Computed values

the strontium magnesium antimonide SrMg₂Sb₂ [P-3m1, #164] was studied in derived from a calculation of masses (PBEsol's bands fitted to HSE06's, without spin-orbit coupling), where its HSE06-calculated limited DOS effective mass of electrons equals 1.06 m_0. the lanthanum iron silicide LaFe₂Si₂ [I4/mmm, #139] was studied in DFT (r2SCAN), where its enthalpy of formation equals -0.48 eV/atom.